Calculated properties

Within r²SCAN+rVV10, a single Cu adatom at a close-packed step, with Sb in every second site of its edge, of Cu(100) (remark: the adatom is metastable, as it's lower once it enters or rearranges the surface; the added element's arrangement is assumed) is found to have a distance to the nearest Cu atom (at the step's foot) of 2.39 Å, a Bader charge (at the step's foot) of 0.03 e and a magnitude of its Hirshfeld spin moment (at the step's foot) of 0.00 μB.